Calculated properties

Mg-doped m-ZrO₂ (space group P21/c), 3.12 cat.% Mg, with 1.56% compensating and 1.56% uncompensated vacancies on the O sites, zero external stress, random alloy modelled by one Zr₃₁MgO₆₂ SQS by HSE06 (remark: not checked against measurements) => one third of the trace of the static dielectric tensor at fixed strain 18.9, direction-averaged optical permittivity 4.59, smallest principal static relative permittivity, strain-clamped 16.2, intermediate principal clamped static permittivity ε^S 19.5, largest principal static dielectric constant at fixed strain 20.8
(Al, Nb) co-doped SrZrO₃ perovskite (1 Al and 1 Nb on Zr sites per 8 f.u.), most stable configuration found, fully relaxed (zero stress), space group P-1, a ≤ b ≤ c in pseudocubic setting, single domain, clamped, 0 K by LDA (remark: the same calculation in r2SCAN+rVV10 missed its lab check) => ⟨εs⟩ 48.3, static relative permittivity along the a axis 44.7, b-axis static k value 51.0, static permittivity parallel to the c axis 49.3